Simulation summary

crystal  symmetry  system  method  remark  formation energy per atom [eV/atom]
Sc2PdGa2  P4/mbm, no. 127  -  BEEF-vdW  -  -0.71
ordered Ag2Al0.5Ga0.5  Pmc2_1, no. 26  -  rMS-RPBEl  doubtful: it includes the strain energy of another functional's geometry  -0.09
Zn6Si2NF  Fm-3m, no. 225  -  PET-MAD-S 1.6 (machine-learned potential)  -  0.24
TiW2Al2  P4/mbm, no. 127  -  r2SCAN  -  -0.09
NiRh2Al3  P-3m1  -  r2SCAN  -  -0.96
ZrTiPt2Pd4  P4/mmm  -  r2SCAN  -  -0.86
HgMg5Se4Te2  P3m1, no. 156  -  rSCAN  doubtful: it includes the strain energy of another functional's geometry  -1.13
TiMoPtSi3  Amm2, no. 38  -  LDA  doubtful: it includes the strain energy of another functional's geometry  -0.49
ZrTeSe  P1, no. 1  P1 order with 54% unlike pairs  vdW-DF3-opt1  doubtful: it includes the strain energy of another functional's geometry  -1.04
Zn3CuSe4  P-43m, no. 215  -  SevenNet-0 (machine-learned potential)  -  -0.56
Mg6TiO8  Fm-3m  -  PBEsol  -  -2.82
Mn4GaGe3  R3  -  SevenNet-l3i5 (machine-learned potential)  -  -0.15
MoRu  R-3m, no. 166  -  HSE06  doubtful: it includes the strain energy of another functional's geometry  0.18
CdGaPTe  R3m, no. 160  -  PBEsol  -  -0.22
HfAuSiAs  P4/nmm  -  HSE06  doubtful: it includes the strain energy of another functional's geometry  -0.47
MnFe3PdPt5  Pmm2, no. 25  -  MACE-MPA-0 (machine-learned potential)  not the ground state  -0.23
Ti6Al2O  Fm-3m, no. 225  -  SevenNet-0 (machine-learned potential)  -  -0.83
CdSn4S2Te3  I4/mmm, no. 139  -  r2SCAN+SOC  doubtful: it includes the strain energy of another functional's geometry  -0.29
ordered Cd0.75Hg0.25S  Pmm2, no. 25  -  r2SCAN  -  -0.64
PbCd5S4Se2  P3m1  -  r2SCAN  -  -0.71
C18H10F2N2Se4  P-1, no. 2  -  r2SCAN-L  doubtful: it includes the strain energy of another functional's geometry  -0.09
SnGeSe4  P-42c  -  PBEsol  -  -0.24
ordered Sn1.5Si0.5Pb  P3m1, no. 156  -  PET-OMAD-S (machine-learned potential)  -  0.21
Nb2Ru3IrCo2  Pmm2, no. 25  -  r2SCAN  -  -0.20
KNaLiAg3P2  R3m, no. 160  -  vdW-DF-cx  -  -0.27
InAl5NAs5  Pmm2, no. 25  -  LDA  doubtful: it includes the strain energy of another functional's geometry  -0.40
Hf5C4O  R-3m, no. 166  -  LDA  doubtful: it includes the strain energy of another functional's geometry  -1.43
CoMn2NbO6  P1, no. 1  -  TM  doubtful: it includes the strain energy of another functional's geometry  -1.86
LiSmPd2P2  P-3m1, no. 164  -  BEEF-vdW  doubtful: it includes the strain energy of another functional's geometry  -0.83
Ag4InSn2Sb  I4/mmm, no. 139  -  r2SCAN  -  0.21
SnH7N3O3  P2_1/c, no. 14  -  r2SCAN  doubtful: it includes the strain energy of another functional's geometry  -0.16
BaZnGa2Al  I-4m2, no. 119  -  PET-MAD-S 1.6 (machine-learned potential)  -  -0.44